| Formula | Symmetry | Case | Method | Formation energy E$_{f}$ [eV] |
|---|---|---|---|---|
| PdRh$_{2}$Se$_{4}$ | #12 | V$_{Se}$[0], Se-rich | r2SCAN+rVV10 | 1.70 |
| La$_{2}$MnO$_{6}$V | #14 | Vac$_{O}$[0], O-rich | r2SCAN meta-GGA | 5.11 |
| InIrTb | #189 | V$_{In}$[0], In-rich | r2SCAN meta-GGA | 2.35 |
| Al$_{3}$C$_{6}$Zr$_{4}$ | #194 | V$_{C}$[0], C-rich | r2SCAN meta-GGA | 1.61 |
| Ca3AlN3 | P21/c | neutral N vacancy, N-rich | r2SCAN meta-GGA | 4.29 |
| O$_{23}$Pb$_{8}$Ti$_{8}$ | #6 | V$_{O}$[0], O-rich | r2SCAN+U | 5.09 |
| ZrSbSe | Immm | neutral Zr vacancy, Zr-rich | r2SCAN+rVV10 | 4.67 |
| Cu$_{2}$HgS$_{2}$SnTe$_{2}$ | #5 | V$_{Cu}$[0], Cu-rich | r2SCAN meta-GGA | 0.54 |
| NaAuSn | Pnma | neutral Na vacancy, Na-rich | r2SCAN meta-GGA | 1.43 |
| Ga$_{2}$O$_{7}$Si$_{2}$ | #15 | V$_{O}$[0], O-rich | r2SCAN meta-GGA | 5.13 |
| ordered MgTe$_{0.8}$S$_{0.2}$ | #82 | V$_{Mg}$[0], Mg-rich | r2SCAN+rVV10 | 4.40 |
| double perovskite La$_{2}$MgO$_{6}$Ti | - | V$_{O}$[0], O-rich | r2SCAN+U | 6.67 |